Computed values

Within r2SCAN, Ca on Li's site in ferroelectric LiTaO3 in R3c is found to have a Bader charge on Ca for defect charge state q = +1 of 1.57 e.